Compound	Space group	Functional	Atomic volume [Å³ per atom]
Li3Ru6Zn2P6	I4mm	r²SCAN	14.7